DFT results

crystal & symmetry & method & result \\
\hline
Sr2La2CuMnO8 & C2/m, monoclinic & r2SCAN+U & nearest-neighbour Mn–O distance 1.87 Å; nearest-neighbour Cu–O distance 1.89 Å; nearest-neighbour La–O distance 2.29 Å; nearest-neighbour Sr–O distance 2.59 Å \\
ScPSe2S2 & P-1 & r2SCAN+rVV10 & nearest-neighbour P–S distance 2.01 Å; nearest-neighbour P–Se distance 2.21 Å; nearest-neighbour Sc–S distance 2.55 Å \\
Rb2WBr2Cl4 & I4/mmm, tetragonal & r2SCAN+U+rVV10 & nearest-neighbour W–Cl distance 2.38 Å; nearest-neighbour W–Br distance 2.59 Å; nearest-neighbour Rb–Br distance 3.52 Å \\
FeP3 & P-1, triclinic & r2SCAN meta-GGA & nearest-neighbour Fe–P distance 2.17 Å; shortest P–P bond length 2.17 Å \\